tetragonal Sr4BaO5 in I4/mmm; GGA-PBEsol; single-crystal elastic constant C13: 48.38 GPa; single-crystal elastic constant C33: 166.3 GPa; single-crystal elastic constant C44: 47.55 GPa; Hill-averaged Poisson ratio: 0.254; longitudinal sound velocity vl (polycrystalline): 5.440 km s⁻¹; S-wave velocity of the polycrystalline material: 3.126 km s⁻¹
tetragonal Al3AsSb2 in I-4m2; GGA-PBEsol; single-crystal elastic constant C13: 44.23 GPa; single-crystal elastic constant C33: 86.89 GPa; single-crystal elastic constant C44: 40.24 GPa; Hill-averaged Poisson ratio: 0.271; HV (empirical estimate): 4.802 GPa; longitudinal sound velocity vl (polycrystalline): 4.969 km s⁻¹
tetragonal KNaCdTe2 in I-4m2; vdW-DF3-opt1; single-crystal elastic constant C13: 10.82 GPa; single-crystal elastic constant C33: 39.05 GPa; single-crystal elastic constant C44: 0.98 GPa; Hill-averaged Poisson ratio: 0.386
rhombohedral Al4Te2SeS in R3m; rVV10; single-crystal elastic constant C13: 12.64 GPa; single-crystal elastic constant C33: 35.24 GPa; single-crystal elastic constant C44: 9.30 GPa; Hill-averaged Poisson ratio: 0.261